tetragonal Ni12AgSn3 in P4/mmm, #123 by r2SCAN -> density of states within about 0.4 eV of the Fermi energy 0.839 states/eV per atom, spin polarisation in the vicinity of the Fermi level -38.46 %, largest on-site spin moment 0.651 μ_B
La2AgNi3As4 in P-4m2 by r2SCAN -> a 4.322 Å, cell length c 9.675 Å, ρ_calc 7.916 g/cm3, average nearest-neighbour interatomic distance 2.591 Å, average distance between Ag and its 4 nearest neighbours 2.580 Å
Cd5B3O9Cl in Cm, neutral O vacancy (site 3 of 5), 36-atom cell, from the pure elements by HSE06 -> E_form 4.76 eV
rhombohedral Cu3NbSeTe3 in R3m, #160, Se-site P (P_Se), 1 in 4 by r2SCAN -> a 8.262 Å, cell length c 10.34 Å, mean distance between the dopant and its 4 nearest neighbours 2.316 Å, volume change per atom -0.382 %
monoclinic BaAgAuSnSe4 in C2, #5, neutral interstitial Ag (Ag_i), 32-atom cell, from the pure elements by r2SCAN -> E_form 1.34 eV
tetragonal K2LiAg3V2O8 in P-4, #81 by LAK (remark: doubtful: it includes the strain energy of another functional's geometry) -> enthalpy of formation -1.96 eV per atom
cubic Ni3Bi2Se2 in I213, #199 by r2SCAN -> a 8.158 Å
tetragonal CaSc2Pt3 in P4/mmm, #123 by r2SCAN -> average volume per atom 18.8 Å³/atom
orthorhombic ordered YSc0.5In0.5N2 in Pmm2, #25, neutral Y vacancy defect (Vac_Y) (site 2 of 2), 32-atom cell, from the pure elements by PBEsol (remark: doubtful) -> E_form 8.70 eV
monoclinic WVMo2Se8 in Cm, #8 by rev-vdW-DF2 -> ρ_calc 7.258 g/cm3, average nearest-neighbour interatomic distance 2.518 Å, a 12.84 Å, b-axis lattice constant 3.313 Å, cell length c 11.52 Å, conventional unit-cell parameter β 98.67 °
monoclinic Cs2BaSn2Te4 in C2/m, #12, neutral interstitial Ba (Ba_i), 27-atom cell by HSE06 -> calculated largest energy gap near the Fermi level 1.158 eV, calculated ε(lowest unoccupied) − ε(highest occupied) 1.158 eV
(100)-oriented tetragonal V5Al3 surface in I4/mmm, #139, 5.5 Å film by PET-OMAD-S (machine-learned potential) -> surface energy 2.07 J/m^2
triclinic PdAu2Sn4 in P-1, #2 by r2SCAN -> density of states within about 0.4 eV of the Fermi energy 0.337 states/eV per atom
rhombohedral PdCu6 in R-3m, #166, neutral Pd vacancy defect (Vac_Pd), 28-atom cell, Cu-rich by r2SCAN+rVV10 -> E_form 1.18 eV
TaV2 in P63/mmc, (10-10) surface, 4.4 Å film by HSE06 (remark: doubtful: it includes the strain energy of another functional's geometry) -> surface energy 3.12 J/m^2
(100)-oriented tetragonal MgLa2SiO6 surface in I4/m, #87, 5.4 Å film by optPBE-vdW -> calculated Eg (direct) 3.538 eV
orthorhombic Ni13Cu3 in Amm2, #38, Ni-site Co (Co_Ni) (site 2 of 7), 1 in 26 by r2SCAN -> a 6.987 Å, b-axis lattice constant 6.968 Å, cell length c 7.017 Å, mean distance between the dopant and its 12 nearest neighbours 2.467 Å, volume change per atom 0.081 %
Y2IrGa3 in P63/mmc, Si substituting for Ga, 1 in 18 by HSE06 -> density of states within about 0.4 eV of the Fermi energy 0.403 states/eV per atom
cubic Pd2AgZn in Fm-3m, #225, Pd-site Fe (Fe_Pd), 1 in 16 by HISS -> density of states within about 0.4 eV of the Fermi energy 0.196 states/eV per atom, spin polarisation in the vicinity of the Fermi level 2.39 %, net magnetic moment of the simulation cell (spin only) 2.961 μ_B, largest on-site spin moment 3.124 μ_B
In3GaAs2Sb2 in Amm2, Al substituting for In (site 2 of 2), 1 in 12 by HSE06 -> calculated ε(lowest unoccupied) − ε(highest occupied) 0.048 eV
monoclinic Cu2ZnSiSSe3 in Cm, #8 by PET-OMat-S (machine-learned potential) -> enthalpy of formation -0.43 eV per atom
orthorhombic YIr2Si2 in Cmme, #67, Y-site Zr (Zr_Y), 1 in 6 by PBEsol -> energy of substitution 0.66 eV
(10-10)-oriented hexagonal Mg3Pd2Ag3 surface in P-62m, #189, 18.8 Å film by mBEEF -> density of states within about 0.2 eV of the Fermi energy 0.318 states/eV per atom
tetragonal TiWCr2N2 in P4mm, #99 by PBEsol+DMFT -> largest long-lived d-shell local moment in the paramagnetic state 0.255 μ_B, maximum short-time (τ = 0) d-shell moment 1.982 μ_B, quasiparticle mass renormalization 1.233